Simulation summary

## disilicon dinitride oxide (Cmc2_1), Au-for-Si substitution (AuSi)
r2SCAN with HSE06 band edges results
zero-phonon line energy E_ZPL for capture of a hole by the defect with charge -2: 3.37 eV
reorganisation energy λ for hole capture by a centre of charge -2: 0.68 eV
average phonon energy for hole capture in charge state -2: 83 meV
lower bound on the HR factor for hole capture at charge -2: 8.2
classical energy barrier for hole capture by multiphonon emission at charge -2: 2.67 eV
FWHM at room temperature of the luminescence from hole capture by a centre of charge -2: 0.58 eV